DD-PBE0 on HSE06 geometries run on zinc-blende gallium phosphide, O–S defect pair (O_P–S_P), charge +1, spin 1/2, about Cs symmetry, nucleus: P with 4 Ga at 2.36 Å, 5.98 Å from the atom with the most spin, mean of 2 alike (remark: this charge is never the stable one; the isotropic part lacks core polarization) finished: ³¹P isotropic hyperfine interaction a_iso = 44.5 MHz, ³¹P anisotropic hyperfine coupling constant b (A∥ = a + 2b) = 5.66 MHz
PBEsol on HSE06 geometries run on zinc-blende InP in F-43m, P on In's site next to P on In's site, charge +1, spin 1/2, about C1 symmetry, nucleus: P with 4 In at 2.56 to 2.59 Å, 4.21 Å from the atom with the most spin (remark: this charge is never the stable one; the isotropic part lacks core polarization; in a test radical the isotropic part was over 25% off the all-electron value) finished: ³¹P isotropic hyperfine interaction a_iso = 107 MHz, ³¹P anisotropic hyperfine coupling constant b (A∥ = a + 2b) = 7.34 MHz